Crystal & Space group & System & Method & Calculated electronic band gap [eV] & experiment \\
\hline
triclinic Cs1 S3 Sn1 & P$\bar{1}$ & (110)-oriented surface, 10.8 Å thick layer & HSE & 3.06 & bulk Cs1 S3 Sn1 (triclinic, P-1): band gap = 2.44 eV \\